Simulation summary

PET-OMAD-S (machine-learned potential) predicts that orthorhombic HfSi$_{2}$O$_{6}$ in #21 has a mean atomic volume of 17 Å^3/atom.

DFT-PBEsol predicts that orthorhombic Co$_{2}$PtAl in #47 (+0.8% isotropic strain within the (100) plane) has a magnetic moment per atom of 0.6 μB per atom.

DFT-PBE predicts that rhombohedral Li$_{2}$TaVO$_{6}$ in #148 (in the Li$_{2}$TaPO$_{6}$ lattice) has a calculated E$_{g}$ (direct) of 1.554 eV.

rev-vdW-DF2 predicts that WSbI in P-6m2 has a mean atomic volume of 24 Å^3/atom.

DFT-PBEsol gives tetragonal Nb$_{3}$V$_{2}$N$_{5}$ in #139 (-0.5% isotropic strain within the (001) plane) a unit-cell parameter a of 3.012 Å, a lattice constant c of 21.44 Å, a ρ of 7.694 g/cm3, an average distance from each atom to its closest neighbor of 2.100 Å, a shortest Nb nearest-neighbour distance of 2.130 Å and a maximum first-shell Nb–neighbour separation r$_{max}$ of 2.259 Å.

DFT-r2SCAN predicts that Zr2SSe3 in P3m1 (on the lattice of Sn2SSe3) has a calculated E$_{g}$ (direct) of 1.137 eV.

PET-OMat-S+D3(BJ) (machine-learned potential) predicts that ScSbSTe2 in R3m (on the lattice of InSbSTe2) has an elastic stiffness coefficient c$_{44}$ of 22.90 GPa and a ν$_{VRH}$ of 0.264.

DFT-PBE gives half-Heusler TiCoAs in F-43m a calculated bandgap of 1.3 eV.

DFT-r2SCAN predicts that rhombohedral HfSi$_{4}$CGe$_{4}$ in #160 (pressurized to 5 GPa) has a near-Fermi-level density of states (DOS, window half-width ≈ 0.2 eV) of 0.439 states/eV per atom.

TPSS predicts that trigonal GeSi$_{3}$O$_{8}$ in #149 (P312 ordering, 50% unlike pairs) (remark: doubtful: it includes the strain energy of another functional's geometry) has an energy relative to the ordered P3 structure of 0.268 meV/atom.

AM05 gives Hf2SrBaO6 in P4/mmm, no. 123 (+2% axial strain along [001] at fixed cross-section) (remark: doubtful) a harmonic average of the effective mass of holes over crystal directions of 1.237 m_e.

optB88-vdW gives hexagonal HfCoGa in #189 (-1.5% isotropic strain within the (10$\bar{1}$0) plane) a near-Fermi-level density of states (DOS, window half-width ≈ 0.2 eV) of 0.704 states/eV per atom, an E$_{strain}$ of 5.811 meV/atom and a mean in-plane normal stress in the tension-positive convention of -4.109 GPa.

rigid-ion Morse (force field) predicts that cubic Mg$_{4}$ZrSnO$_{8}$ in #216 has a bulk modulus of 148 GPa.

DFT-PBE gives trigonal Ga$_{2}$NP in #156 (under uniaxial strain of +1.5% in the [11$\bar{2}$0] direction, other dimensions fixed) an E$_{strain}$ of 1.724 meV/atom and a uniaxial tensile stress (negative in compression) of 2.437 GPa.

DFT-PBE gives rhombohedral MoHfCN in #160 a mean atomic volume of 11 Å^3/atom.

PET-OMat-S (machine-learned potential) gives orthorhombic PdNiSi$_{2}$ in #31 a formation energy per atom of -0.5 eV per atom.